DFT results

Within Boltzmann transport at a constant relaxation time (r2SCAN's bands fitted to HSE06's, with spin-orbit coupling), ScWB4 [No. 55] (temperature: 600, bands: hse06) is found to have an undoped Seebeck coefficient at 600 K of 6 μV/K.

Within Boltzmann transport at a constant relaxation time (r2SCAN's bands fitted to HSE06's, with spin-orbit coupling), Na2ZnPbSn4 [No. 1] (temperature: 600, bands: hse06) is found to have an undoped Seebeck coefficient at 600 K of -10 μV/K.

Within Boltzmann transport at a constant relaxation time (r2SCAN's bands fitted to HSE06's, with spin-orbit coupling), WSi2 [Cccm] is found to have an undoped Seebeck coefficient at 600 K of -15 μV/K, an electron m*_cond at n = 10²⁰ cm⁻³ and 600 K of 0.25 m₀, an n-type Seebeck coefficient S (CRTA, n = 10²⁰ cm⁻³, T = 600 K) of -36 μV/K, an inertial (conductivity) effective mass at 600 K with 10²⁰ holes/cm³ of 0.43 m₀, a Seebeck coefficient at 600 K and a hole concentration of 10²⁰ cm⁻³ in the constant relaxation time approximation of 9 μV/K and a N_v*K* for electrons (n = 10²⁰ cm⁻³, T = 600 K) of 1.8.

CdSb2 [No. 98] (temperature: 600, bands: hse06) was studied in Boltzmann transport at a constant relaxation time (r2SCAN's bands fitted to HSE06's, with spin-orbit coupling), where its undoped Seebeck coefficient at 600 K equals -130 μV/K.

Sr2GeI2 [No. 12] (temperature: 600, bands: hse06) was studied in Boltzmann transport at a constant relaxation time (r2SCAN's bands fitted to HSE06's, with spin-orbit coupling), where its undoped Seebeck coefficient at 600 K equals -262 μV/K.

Li4Ti4Ni5Ge5 [No. 82] (temperature: 600, bands: hse06) was studied in Boltzmann transport at a constant relaxation time (r2SCAN's bands fitted to HSE06's, with spin-orbit coupling), where its undoped Seebeck coefficient at 600 K equals 185 μV/K.

Within Boltzmann transport at a constant relaxation time (r2SCAN's bands fitted to HSE06's, with spin-orbit coupling), Tl9BiTe6 [No. 87] (temperature: 600, bands: hse06) is found to have an undoped Seebeck coefficient at 600 K of -70 μV/K.

HfTeS [No. 10] (temperature: 600, bands: hse06) was studied in Boltzmann transport at a constant relaxation time (r2SCAN's bands fitted to HSE06's, with spin-orbit coupling), where its undoped Seebeck coefficient at 600 K equals 52 μV/K.